Calculated properties

crystal	symmetry	functional	result
BeSiP2	I-42d	Boltzmann equation in r2SCAN	fraction of the phonon thermal conductivity carried by interband tunneling at 300 K (r2SCAN BTE) 0.40 %; ratio of maximum to minimum directional lattice thermal conductivity at 300 K from the Boltzmann transport equation with the r2SCAN functional 1.06; minimum over directions of the lattice thermal conductivity κ_l at 300 K from r2SCAN Boltzmann transport 124.00 W m-1 K-1; average frequency-normalised phonon broadening at 300 K at the r2SCAN level 0.2 %; r2SCAN BTE lattice thermal conductivity at 300 K, averaged over x, y and z 126.34 W m-1 K-1
Ni₅MgAs₂	Immm	phonons alone in r2SCAN, at 300 K	electron mean free path λ at 300 K (r2SCAN, with any SOC correction) 5.8 nm; intrinsic (phonon-limited) resistivity ρ_e-ph at T = 300 K (r²SCAN plus SOC correction, if any) 39.26 micro-ohm cm
boron trioxide-I	-	HSE06 with spin-orbit coupling where it matters, at 300 K	valence-band DOS effective mass m_d* from HSE06 23.37 m_0
W₃Hg₂O₈	P6₃mc	r2SCAN+U	volume per atom 13 A^3/atom